| formula | case | method | remark | result |
|---|---|---|---|---|
| Sn diffusion along the coincidence interface of Mo(110) with Ti-terminated TiN(111) | matched at 14:13 surface cells, rotated by 0.8°, TiN strained by 0.2% and -2.7% | PBEsol | the same calculation in r2SCAN missed its lab check; an idealized interface | activation energy including any defect formation (along [-111]) 3.88 eV; activation energy including any defect formation (along [1-12]) 3.88 eV; activation energy in the easiest direction minus the bulk's -0.11 eV; activation energy in the easiest direction minus the bulk's, plus the segregation energy -0.86 eV |
| bulk diffusion of Ti in Mo | - | r2SCAN | this method missed its lab check | activation energy including any defect formation 4.56 eV |
| GB diffusion of S in fcc Rh, Σ9 (114)[1-10] symmetric tilt boundary | - | PBEsol | the same calculation in r2SCAN missed its lab check | activation energy including any defect formation (along [1-10]) 1.15 eV; activation energy including any defect formation (along [22-1]) 2.35 eV; activation energy in the easiest direction minus the bulk's -1.36 eV; activation energy in the easiest direction minus the bulk's, plus the segregation energy -2.31 eV |
| Co diffusion along the Σ7 (21-30)[0001] symmetric tilt grain boundary in hcp Ru | - | RPBE | the same calculation in r2SCAN missed its lab check; may depend on the cell's width | activation energy including any defect formation (along [0001]) 1.99 eV; activation energy in the easiest direction minus the bulk's -2.59 eV; activation energy in the easiest direction minus the bulk's, plus the segregation energy -3.01 eV |
| intergranular diffusion of H along the Σ5 (001) twist grain boundary of fcc Ir | - | PBEsol | the same calculation in r2SCAN missed its lab check | activation energy including any defect formation (along [310]) 0.42 eV; activation energy including any defect formation (along [-130]) 0.41 eV; activation energy in the easiest direction minus the bulk's -0.02 eV; activation energy in the easiest direction minus the bulk's, plus the segregation energy -0.65 eV |
| bulk diffusion of Pt in Cu | - | PBEsol | the same calculation in r2SCAN missed its lab check | activation energy including any defect formation 2.43 eV |
| lateral As diffusion within the coincidence-lattice interface of Rh(111) on Ti-terminated TiN(111) | 16:13 coincidence cell, rotation angle 13.9°, TiN strained by -0.4% and -0.4% | r2SCAN | this method missed its lab check; an idealized interface | activation energy including any defect formation (along [-101]) 2.71 eV; activation energy including any defect formation (along [1-21]) 2.71 eV; activation energy in the easiest direction minus the bulk's -0.03 eV; activation energy in the easiest direction minus the bulk's, plus the segregation energy -0.23 eV |